DFT results

Fe5GaAl4 (space group P4/mmm) | PBEsol+DMFT | computed band gap E_g 0.00 eV